Calculated properties

(0001)-oriented β-Si₃N₄ covered by NH₂ and NH species at respective areal densities of 6.0 and 6.0 per nm², etch step (*N)SiF3 + H2(g) → *NH + SiHF3(g) (H2 breaking the last Si-N back bond; once the site has reacted with 2 HF; the site also has a dative bond), 1.50 nm² cell
functional: r2SCAN+rVV10
remark: the reference surface relaxed to a lower form
Si-H distance at the transition state (a bond that the reaction forms): 1.72 Å
N-H distance at the transition state (a bond that the reaction forms): 1.41 Å
H-H distance at the transition state (a bond that the reaction breaks): 0.96 Å
Si-N distance at the transition state (a bond that the reaction breaks): 2.03 Å
lower bound on the transition state's imaginary frequency: 1076 cm-1